We ran PBEsol on TiTa(010) (Cmmm) (13.9 Å thick) and found that its density of states within about 0.2 eV of the Fermi energy is 1.773 states/eV per atom.

We ran PBEsol on F_O (6-fold site) in hexagonal lanthanum oxide (-1% equibiaxial strain parallel to (0001), F doping level 16.7%) and found that its lattice parameter a is 3.866 Å, its unit-cell edge length c is 6.208 Å, its average nearest-neighbor distance at the 6-coordinate dopant site is 2.783 Å and its change in average atomic volume is 1.254 %.